When CaCuLaNi in Amm2 is calculated with SevenNet-0 (machine-learned potential) (remark: without LO-TO splitting), the highest zone-center phonon is 157 cm⁻¹.